## YScSn [P4/nmm], (001) surface, 8.1 Å film
r2SCAN results
electron work function: 2.94 eV

## RhCu₅Al₆(010) [Cmmm], 12.6 Å slab
optB88-vdW results
electron work function: 4.77 eV

## NiAu₂(001) [C2/m], 6.7 Å slab
PBEsol results
electron work function: 5.09 eV

## Ta3Te4 [P63/m], (0001) surface, 5.3 Å film
HSE06 results
electron work function: 4.47 eV